Computed values

Q: What does optB88-vdW//rev-vdW-DF2 give for NH₃ on the (111) surface of rhodium (remark: the same calculation in rev-vdW-DF2 missed its lab check on binding energies)?
A: The ΔG of adsorption at 200 °C and a pressure of 10 Pa, harmonic adsorbate model is 0.01 eV, the ΔG of adsorption at 300 °C and a pressure of 10 Pa, harmonic adsorbate model is 0.22 eV and the ΔG of adsorption at 400 °C and a pressure of 10 Pa, harmonic adsorbate model is 0.44 eV.

Task: estimate the r2SCAN+rVV10//rev-vdW-DF2 result for PtO2 adsorbed on Pt(111) (remark: the same calculation in rev-vdW-DF2 missed its lab check on binding energies).
Answer: ΔG of adsorption at 200 °C and a pressure of 10 Pa, harmonic adsorbate model -2.33 eV, ΔG of adsorption at 300 °C and a pressure of 10 Pa, harmonic adsorbate model -2.06 eV and ΔG of adsorption at 400 °C and a pressure of 10 Pa, harmonic adsorbate model -1.80 eV

Q: What does r2SCAN+rVV10//rev-vdW-DF2 give for the cyclo[CH₂CH₂CH₂CH₂CH₂] surface species on nickel (111) (remark: the same calculation in rev-vdW-DF2 missed its lab check on binding energies)?
A: The ΔG of adsorption at 200 °C and a pressure of 10 Pa, harmonic adsorbate model is 0.48 eV, the ΔG of adsorption at 300 °C and a pressure of 10 Pa, harmonic adsorbate model is 0.72 eV and the ΔG of adsorption at 400 °C and a pressure of 10 Pa, harmonic adsorbate model is 0.94 eV.

Task: estimate the r2SCAN+rVV10//rev-vdW-DF2 result for adsorbed Si₂H₆ on Ni/Si-terminated NiSi(111) (remark: the same calculation in rev-vdW-DF2 missed its lab check on binding energies; some starts fell apart, so it may be short-lived).
Answer: ΔG of adsorption at 200 °C and a pressure of 10 Pa, harmonic adsorbate model 0.62 eV, ΔG of adsorption at 300 °C and a pressure of 10 Pa, harmonic adsorbate model 0.87 eV and ΔG of adsorption at 400 °C and a pressure of 10 Pa, harmonic adsorbate model 1.12 eV

Task: estimate the optB88-vdW//rev-vdW-DF2 result for HBr adsorbed on Si-terminated ZrSi2(021) (axes c < a < b) (remark: the same calculation in rev-vdW-DF2 missed its lab check on binding energies; some starts fell apart, so it may be short-lived).
Answer: ΔG of adsorption at 200 °C and a pressure of 10 Pa, harmonic adsorbate model 0.71 eV, ΔG of adsorption at 300 °C and a pressure of 10 Pa, harmonic adsorbate model 0.92 eV and ΔG of adsorption at 400 °C and a pressure of 10 Pa, harmonic adsorbate model 1.13 eV

Q: What does r2SCAN+rVV10//rev-vdW-DF2 give for MoBr₄ on the (110) surface of molybdenum (remark: the same calculation in rev-vdW-DF2 missed its lab check on binding energies; some starts fell apart, so it may be short-lived)?
A: The ΔG of adsorption at 200 °C and a pressure of 10 Pa, harmonic adsorbate model is -5.19 eV, the ΔG of adsorption at 300 °C and a pressure of 10 Pa, harmonic adsorbate model is -4.90 eV and the ΔG of adsorption at 400 °C and a pressure of 10 Pa, harmonic adsorbate model is -4.62 eV.

Task: estimate the optB88-vdW//rev-vdW-DF2 result for adsorbed Ti(CH₃)Cl₃ on N/Ti-terminated TiN(100) (remark: the same calculation in rev-vdW-DF2 missed its lab check on binding energies).
Answer: ΔG of adsorption at 200 °C and a pressure of 10 Pa, harmonic adsorbate model -2.08 eV, ΔG of adsorption at 300 °C and a pressure of 10 Pa, harmonic adsorbate model -1.77 eV and ΔG of adsorption at 400 °C and a pressure of 10 Pa, harmonic adsorbate model -1.48 eV

Q: What does rev-vdW-DF2 give for adsorbed C₂H₂ on Si-terminated tetragonal WSi₂(112) (remark: this method missed its lab check on binding energies)?
A: The ΔG of adsorption at 200 °C and a pressure of 10 Pa, harmonic adsorbate model is -0.97 eV, the ΔG of adsorption at 300 °C and a pressure of 10 Pa, harmonic adsorbate model is -0.71 eV and the ΔG of adsorption at 400 °C and a pressure of 10 Pa, harmonic adsorbate model is -0.44 eV.

Task: estimate the optB88-vdW//rev-vdW-DF2 result for AlH₂(N(CH₃)₂) adsorbed at the Al/Co-terminated (110) face of CoAl (remark: the same calculation in rev-vdW-DF2 missed its lab check on binding energies).
Answer: ΔG of adsorption at 200 °C and a pressure of 10 Pa, harmonic adsorbate model -2.18 eV, ΔG of adsorption at 300 °C and a pressure of 10 Pa, harmonic adsorbate model -1.93 eV and ΔG of adsorption at 400 °C and a pressure of 10 Pa, harmonic adsorbate model -1.69 eV

Task: estimate the rev-vdW-DF2 result for Ti(N(CH3)2)4 adsorbed on Si/Ti-terminated C54-TiSi2(131) (axes a < b < c) (remark: this method missed its lab check on binding energies; some starts fell apart, so it may be short-lived).
Answer: ΔG of adsorption at 200 °C and a pressure of 10 Pa, harmonic adsorbate model -0.79 eV, ΔG of adsorption at 300 °C and a pressure of 10 Pa, harmonic adsorbate model -0.38 eV and ΔG of adsorption at 400 °C and a pressure of 10 Pa, harmonic adsorbate model 0.02 eV

Q: What does rev-vdW-DF2 give for SiF2I2 adsorbed on Si-terminated CoSi2(111) (remark: this method missed its lab check on binding energies)?
A: The ΔG of adsorption at 200 °C and a pressure of 10 Pa, harmonic adsorbate model is 0.85 eV, the ΔG of adsorption at 300 °C and a pressure of 10 Pa, harmonic adsorbate model is 1.11 eV and the ΔG of adsorption at 400 °C and a pressure of 10 Pa, harmonic adsorbate model is 1.36 eV.

Q: What does RPBE//rev-vdW-DF2 give for CH2CCHC(CH2)OH adsorbed on Sc/Si-terminated ScSi(010) (axes c < a < b) (remark: the same calculation in rev-vdW-DF2 missed its lab check on binding energies)?
A: The ΔG of adsorption at 200 °C and a pressure of 10 Pa, harmonic adsorbate model is -0.31 eV, the ΔG of adsorption at 300 °C and a pressure of 10 Pa, harmonic adsorbate model is -0.01 eV and the ΔG of adsorption at 400 °C and a pressure of 10 Pa, harmonic adsorbate model is 0.28 eV.